Simulation summary

According to GGA-PBEsol, monoclinic Cu2SiS3 (space group Cc, #9) (+3.6% shear strain between [100] and [010]) has a mean electron mass of 0.21 m_e. At the r²SCAN level, MgAl2HfO6 (space group R3, #146) shows a mean electron mass of 0.86 m_e. At the rVV10 level, CH3N3O2Se (space group P-1) (+1.6% biaxial strain in the (010) plane) shows a mean electron mass of 2.58 m_e. According to GGA-PBEsol, Y2TaNbO8 (space group P-1) has a mean electron mass of 2.93 m_e. At the r2SCAN+D3(BJ) level, PbRuO3 (space group P2_1/m, #11) (at 6 GPa) (remark: doubtful) shows a mean electron mass of 2.66 m_e. According to LDA, SnPt3S8 (space group C2/m) (-1.2% biaxial strain in the (100) plane) has a mean electron mass of 0.40 m_e. According to GGA-PBEsol, Pb5HgSe3Te3 (space group P3m1) has a mean electron mass of 0.16 m_e. According to GGA-PBEsol, CsLaSn2O6 (space group P4/mmm, #123) (-1% uniaxial strain along [001]) has a mean electron mass of 0.18 m_e. At the GLLB-SC level, Pb4H6Cl10Si4 (space group P-1) (at 4.5 GPa) shows a mean electron mass of 0.62 m_e. According to rev-vdW-DF2, In3GaSe3S (space group Cm, #8) has a mean electron mass of 0.08 m_e. According to r2SCAN+D3(BJ), CaTe (calcium telluride) (space group R-3m, #166) has a mean electron mass of 0.95 m_e. At the GGA-PBEsol level, HfWO5 (space group Pm, #6) (+2% biaxial strain in the (001) plane) (remark: doubtful) shows a mean electron mass of 0.98 m_e. According to r2SCAN+D3(BJ)-ATM, C2N2O6S2 (space group C2/c) (at 4.5 GPa) has a mean electron mass of 2.88 m_e. At the rVV10 level, C28H14O6 (space group P2_1/c, #14) (remark: doubtful: the cell isn't fully relaxed) shows a mean electron mass of 2.45 m_e. At the r²SCAN level, Ag2MgSiO4 (space group I-4) (at 2 GPa) shows a mean electron mass of 0.39 m_e. At the r²SCAN level, AlO (space group P41212) shows a mean electron mass of 1.12 m_e. According to TASK, W2CrS4Se2 (space group P3m1, #156) has a mean electron mass of 1.48 m_e. At the rVV10 level, C4H6AuF6N2P (space group Pa-3) (+2% uniaxial strain along [110], other dimensions held) (remark: doubtful: the cells may differ in a second way, such as a distortion that only some of them made, so their differences needn't come from the stated change) shows a mean electron mass of 2.10 m_e. At the AM05 level, Rb2PbTe2 (space group Ibam, #72) (remark: doubtful) shows a mean electron mass of 0.86 m_e. According to r2SCAN+D4, B6NP5 (space group Pmm2, #25) (-1.5% biaxial strain in the (001) plane) (remark: doubtful) has a mean electron mass of 0.36 m_e. At the HSE06 level, Li2CdSiS2Se2 (space group C2, #5) shows a mean electron mass of 0.24 m_e. According to rVV10, C8H26Al2N4 (space group P-1, #2) (at 4.5 GPa) has a mean electron mass of 1.44 m_e. According to GGA-PBEsol, BaPb5O6 (space group C2/m, #12) has a mean electron mass of 0.21 m_e. According to LDA, C6N6Se3 (space group P2_1/m, #11) (remark: doubtful) has a mean electron mass of 1.48 m_e. According to GGA-PBEsol, Pb7STe6 (space group C2/m, #12) (+1% biaxial strain in the (001) plane, other dimensions held) (remark: doubtful) has a mean electron mass of 0.17 m_e. According to HSE06, ordered Zr0.75Ti0.25O2 (space group P-43m, #215) (at 5 GPa) (remark: doubtful: two programs disagree under PBEsol) has a mean electron mass of 2.45 m_e. According to r2SCAN+D3(BJ), CO2 (carbon dioxide) (space group Pbcn, #60) (-0.75% biaxial strain in the (100) plane) has a mean electron mass of 0.71 m_e. At the HSE06 level, GeTiO3 (space group P4mm, #99) (at 16 GPa) shows a mean electron mass of 0.35 m_e. According to r²SCAN, wurtzite aluminum nitride (space group P6_3mc, #186) (+3.38% shear strain between [11-20] and [1-100]) has a mean electron mass of 0.31 m_e. According to GGA-PBEsol, Mg2PbH6 (space group P-31m, #162) has a mean electron mass of 0.29 m_e. According to r²SCAN, PbGe2Br6 (space group C2/m, #12) (remark: doubtful: the cells may differ in a second way, such as a distortion that only some of them made, so their differences needn't come from the stated change) has a mean electron mass of 0.95 m_e. At the GGA-PBEsol level, YAlO3 (space group Pnma) (+0.5% biaxial strain in the (001) plane) shows a mean electron mass of 1.52 m_e.